Computed values

Task: estimate the DFT-HSE06 result for LaLu3Se4F4 (Imm2).
Answer: mean La–neighbor distance (3 nearest neighbors) 2.437 angstrom